Computed values

Compound, Case, Method, Remark, Result
amorphous SiO2 with 4.1 OH per nm², "etch step (*O)3SiF + H2S(g) → (*O)2SiF(SH) + *OH (H2S breaking the Si-O back bond), at the Si that starts bonded to F at 1.58, O at 1.60, O at 1.61 and O at 1.63 Å, whose 1.63 Å bond breaks, 1.45 nm² cell", r2SCAN+rVV10, "one patch of a glass that a learned potential made; one site of one small amorphous model; the reference surface relaxed to a lower form; the surface is metastable, as it has a lower form", "highest occupied level of the slab (before the step, relative to vacuum) -8.31 eV; lowest unoccupied level of the slab (before the step, relative to vacuum) -2.09 eV; change in the cell's outward dipole (at the transition state, from the surface before the step) 0.11 e Å"
"Si(110), with one F on each top Si atom", "etch step (*Si)SiF3 → *SiF + SiF2(g) (SiF2 leaving; once the site has reacted with 2 F2), 1.25 nm² cell", r2SCAN+rVV10, "its k-points omit Γ, so the gap may be too wide", "highest occupied level of the slab (before the step, relative to vacuum) -7.05 eV; lowest unoccupied level of the slab (before the step, relative to vacuum) -5.03 eV"